{"formula": "GdCdCrS4", "sg": "Imma", "xc": "PBE", "ΔE_f [eV per atom]": -1.1}
{"formula": "Heusler SmAg2In", "xc": "PBEsol", "Hubbard-I f-to-conduction-band excitation energy [eV]": 5.6}